Computed values

Within DFT (r2SCAN), the (010) facet of magnesium titanium nitride MgTiN₂ [Pnma, orthorhombic] is found to have an ionization potential of 4.85 eV.

the iron cobalt boride FeCoB₂ [Pmn2₁, orthorhombic] was studied in DFT (r2SCAN), where its bulk modulus equals 263 GPa.